Computed values

* Zr-Ir-Al-Ga compound Zr2Ir2Al3Ga [Cm, No. 8], (010) in-plane biaxial strain of +1%: DFT-LDA DOS near E_F (about ±0.2 eV) 0.480 states/eV per atom
* Pd-In compound Pd4In [Imma, No. 74]: r2SCAN meta-GGA DOS near E_F (about ±0.2 eV) 0.652 states/eV per atom